First-principles data

## Rh2Ni3, (001) film, about 13 Å thick ({110} on the underlying cubic axes), with Cu for the outermost Ni
GGA-PBEsol results
workfunction: 4.83 eV